SrZn2Si2N [Fmmm] was studied in r²SCAN, where its density of states within about 0.4 eV of the Fermi level equals 0.190 states/eV per atom and its highest zone-centre vibration of the computed cell equals 1036 cm⁻¹.
ordered K1.5Na0.5Se [P-4m2] was studied in PBEsol, where its shear modulus (Hill average) equals 7.55 GPa, its Young's modulus (Hill average) equals 19.96 GPa, its elastic constant C11 equals 29.26 GPa, its elastic constant C12 equals 15.56 GPa and its elastic constant C13 equals 11.42 GPa.
Within DD-PBE0, Li2TiF6 [P-31m] (lattice fixed to that of Li2HfF6) is found to have a computed smallest direct gap of 9.407 eV.
AlB2-type ScB2 (-0.8% equibiaxial strain in (0001)) was studied in r²SCAN, where its density of states within about 0.2 eV of the Fermi level equals 0.282 states/eV per atom, its mean Fermi velocity equals 6.332 10⁵ m/s, its energy relative to the unstrained cell equals 2.651 meV/atom and its mean in-plane stress, positive in tension equals -4.459 GPa.